DFT results

TlAtF6 [P3m1, no. 156] by r²SCAN => E_form -1.90 eV atom⁻¹
LiBeAsO3 [P-1, no. 2] by HSE => net magnetization 0.00 μB per atom